DFT results

r2SCAN on HSE06 geometries predicts that the complex formed by a Sc atom occupying a Ga lattice site and a Mn atom occupying a Ga lattice site in GaN (charge +2, spin 1, about Cs symmetry, nucleus: Ga with 4 N at 1.92 to 2.04 Å, 3.2 Å from the atom with the most spin, mean of 2 alike) has a nuclear quadrupole coupling constant (NQCC) of gallium-69 of 27.3 MHz and an atomic spin population (Voronoi partitioning) of 0.009 electrons.

DD-PBE0 on HSE06 geometries gives the complex formed by a Zn atom occupying a Ga lattice site and a Cl atom occupying an O lattice site in beta-Ga2O3 (charge +1, spin 1/2, on the Ga site with 4 O at a mean 1.84 Å and the O site with 3 Ga at a mean 1.91 Å, about C1 symmetry, nucleus: Ga with 4 O at 1.82 to 1.90 Å, 1.9 Å from the atom with the most spin) a nuclear quadrupole coupling constant (NQCC) of gallium-69 of 29.6 MHz and an atomic spin population (Voronoi partitioning) of -0.004 electrons.